Calculated properties

amorphous In-Zn-O with In:Zn = 1:5, Zn atom (bonded to 4 O; 2.79 Å from the defect) at interstitial H (charge -1; as H on metal; nearest metals In at 1.8 Å, Zn at 1.8 Å, Zn at 2.8 Å, Zn at 2.9 Å and Zn at 3.0 Å) by LAK on r²SCAN geometries (remark: such values missed their lab check; a learned potential made the glass; usually not the lowest form at this charge) => nuclear quadrupole coupling constant C_Q of ⁶⁷Zn 22.3 MHz
amorphous InGaZnO_x (In/Ga/Zn molar ratio 5/1/3), Zn atom (bonded to 4 O and 1 H; to 4 O without the defect; 1.77 Å from the defect) at an O vacancy holding one H (charge -1; as H on metal; the missing O was bonded to 2 In and 2 Zn; nearest metals Zn at 1.7 Å, Zn at 2.0 Å, In at 2.3 Å, In at 2.4 Å and Ga at 3.5 Å) by HSE06 on r²SCAN geometries (remark: such values missed their lab check; a learned potential made the glass; it may ionize in a larger cell; metals trap two of the electrons, and in HSE06 such forms are almost never as stable as charge +1) => nuclear quadrupole coupling constant C_Q of ⁶⁷Zn 21.4 MHz
amorphous Ga-Zn-O with Ga:Zn = 2:1, Zn atom (bonded to 4 O at 1.89 to 2.12 Å), defect-free, quenched sample 5 by r2SCAN (remark: such values missed their lab check; a learned potential made the glass) => nuclear quadrupole coupling constant C_Q of ⁶⁷Zn 24.5 MHz, asymmetry parameter of the nuclear quadrupole interaction 0.52
a-InGaZnO4 obtained at a quenching rate of 3 K ps⁻¹, Zn atom (bonded to 4 O; 3.36 Å from the defect) at interstitial H (charge +1; as a hydroxyl; nearest metals Ga at 2.3 Å, Ga at 2.6 Å, In at 2.8 Å, Zn at 2.9 Å and In at 3.0 Å) by r2SCAN (remark: such values missed their lab check; a learned potential made the glass; includes a lasting rearrangement of the glass) => nuclear quadrupole coupling constant C_Q of ⁶⁷Zn 35.5 MHz, asymmetry parameter of the nuclear quadrupole interaction 0.40
amorphous Ga-Zn-O with Ga:Zn = 1:5, Zn atom (with a share of the trapped electrons; neighbours O at 1.97, 2.12 and 2.18 Å; nearest metal Zn at 2.46 Å; 1.78 Å from the defect) at an O vacancy holding one H (charge -1; as H on metal; the missing O was bonded to 4 Zn; nearest metals Zn at 1.6 Å, Zn at 1.8 Å, Zn at 2.1 Å, Zn at 2.3 Å and Zn at 3.1 Å) by LAK on r²SCAN geometries (remark: such values missed their lab check; a learned potential made the glass; it may ionize in a larger cell; metals trap two of the electrons, and in HSE06 such forms are almost never as stable as charge +1) => nuclear quadrupole coupling constant C_Q of ⁶⁷Zn -29.6 MHz, asymmetry parameter of the nuclear quadrupole interaction 0.43
amorphous In-Ga-Zn oxide (In:Ga:Zn = 1:2:1), Zn atom (neighbours O at 1.94, 1.95, 2.02 and 2.05 Å; nearest metal Ga at 2.97 Å; 2.21 Å from the defect) at interstitial H (charge +1; as a hydroxyl; nearest metals Zn at 2.2 Å, Zn at 2.6 Å, Ga at 2.7 Å, Ga at 2.8 Å and In at 2.9 Å) by r2SCAN (remark: such values missed their lab check; a learned potential made the glass) => nuclear quadrupole coupling constant C_Q of ⁶⁷Zn 18.7 MHz, asymmetry parameter of the nuclear quadrupole interaction 0.67
amorphous In-Zn-O with In:Zn = 1:3, Zn atom (bonded to 4 O at 1.91 to 1.99 Å), defect-free, quenched sample 6 by HSE06 on r²SCAN geometries (remark: such values missed their lab check; a learned potential made the glass) => nuclear quadrupole coupling constant C_Q of ⁶⁷Zn 22.7 MHz
amorphous In-Zn-O with In:Zn = 1:2, Zn atom (bonded to 4 O and 1 H; to 4 O without the defect; 1.81 Å from the defect) at interstitial H (charge -1; as H on metal; nearest metals Zn at 1.7 Å, Zn at 1.8 Å, In at 2.9 Å, Zn at 3.0 Å and Zn at 3.2 Å) by LAK on r²SCAN geometries (remark: such values missed their lab check; a learned potential made the glass; usually not the lowest form at this charge) => nuclear quadrupole coupling constant C_Q of ⁶⁷Zn -16.1 MHz
amorphous In-Zn-O with In:Zn = 2:1, Zn atom (bonded to 4 O; 3.96 Å from the defect) at an O vacancy (charge +2; the missing O was bonded to 3 In; nearest metals In at 2.0 Å, In at 2.5 Å, In at 3.4 Å, In at 3.5 Å and In at 3.7 Å) by HSE06 on r²SCAN geometries (remark: such values missed their lab check; a learned potential made the glass) => nuclear quadrupole coupling constant C_Q of ⁶⁷Zn 21.9 MHz
amorphous In-Ga-Zn oxide (In:Ga:Zn = 2:1:3), Zn atom (bonded to 4 O; 3.32 Å from the defect) at interstitial H (charge +1; as a hydroxyl; nearest metals Zn at 2.3 Å, Ga at 2.5 Å, Ga at 2.6 Å, In at 2.6 Å and In at 2.9 Å) by r2SCAN (remark: such values missed their lab check; a learned potential made the glass; the sign means little, as η is near 1) => nuclear quadrupole coupling constant C_Q of ⁶⁷Zn 19.7 MHz, asymmetry parameter of the nuclear quadrupole interaction 0.90
amorphous Ga-Zn-O with Ga:Zn = 1:1, Zn atom (bonded to 4 O at 1.91 to 2.01 Å), defect-free, quenched sample 7 by r2SCAN (remark: such values missed their lab check; a learned potential made the glass) => nuclear quadrupole coupling constant C_Q of ⁶⁷Zn 18.9 MHz, asymmetry parameter of the nuclear quadrupole interaction 0.25
amorphous InGaZnO_x (In/Ga/Zn molar ratio 1/3/6), Zn atom (bonded to 4 O at 1.89 to 2.09 Å), defect-free, quenched sample 7 by HSE06 on r²SCAN geometries (remark: such values missed their lab check; a learned potential made the glass; the sign means little, as η is near 1) => nuclear quadrupole coupling constant C_Q of ⁶⁷Zn -27.5 MHz
amorphous InGaZnO_x (In/Ga/Zn molar ratio 1/1/4), Zn atom (bonded to 4 O at 1.89 to 2.07 Å), defect-free, quenched sample 5 by r2SCAN (remark: such values missed their lab check; a learned potential made the glass) => nuclear quadrupole coupling constant C_Q of ⁶⁷Zn -18.9 MHz, asymmetry parameter of the nuclear quadrupole interaction 0.57
amorphous InGaZnO_x (In/Ga/Zn molar ratio 3/2/1), Zn atom (bonded to 5 O; to 4 O without the defect; 2.39 Å from the defect) at interstitial H (charge +1; as a hydroxyl; nearest metals Zn at 2.4 Å, In at 2.5 Å, Zn at 2.5 Å, Ga at 2.6 Å and Zn at 2.7 Å) by LAK on r²SCAN geometries (remark: such values missed their lab check; a learned potential made the glass) => nuclear quadrupole coupling constant C_Q of ⁶⁷Zn 17.7 MHz
amorphous InGaZnO_x (In/Ga/Zn molar ratio 2/3/1), Zn atom (bonded to 4 O; 3.23 Å from the defect) at an O vacancy with one H 2.6 Å away (charge -1; as H on metal; the missing O was bonded to 3 In; the metals nearest to the vacant site are In at 1.5 Å, In at 2.0 Å, In at 2.3 Å, Ga at 3.1 Å and Zn at 3.2 Å) by r2SCAN (remark: such values missed their lab check; a learned potential made the glass; metals trap two of the electrons, and in HSE06 such forms are almost never as stable as charge +1) => nuclear quadrupole coupling constant C_Q of ⁶⁷Zn 26.6 MHz, asymmetry parameter of the nuclear quadrupole interaction 0.75
amorphous InGaZnO_x (In/Ga/Zn molar ratio 2/1/2), Zn atom (bonded to 4 O; 2.64 Å from the defect) at an O vacancy holding two H (charge +2; as one H on metal and a hydroxyl; the missing O was bonded to 2 In and 1 Zn; nearest metals In at 1.8 Å, Zn at 2.5 Å, Zn at 2.7 Å, In at 2.8 Å and Zn at 3.2 Å) by r2SCAN (remark: such values missed their lab check; a learned potential made the glass; the structure isn't a minimum in HSE06; includes a lasting rearrangement of the glass) => nuclear quadrupole coupling constant C_Q of ⁶⁷Zn -25.0 MHz, asymmetry parameter of the nuclear quadrupole interaction 0.18